Computed values

Crystal & Case & Method & Remark & Pd 3d5/2 binding energy (referenced to the Fermi level, calibrated to one measured line) [eV] & Pd 3d5/2 core-level shift with respect to the substrate line [eV] \\
\hline
bare Pd(111) & surface Pd atom (bonded to 9 Pd, and to Cl of the adsorbate; level with the adsorbate-free surface's top heavy atom; one of 2 alike) beside reacted HCl (split into Cl (on Pd) and H (on Pd)), coverage 0.95 per nm² & RPBE ΔSCF on r2SCAN+rVV10 geometries & other products may be lower & 335.01 & -0.07 \\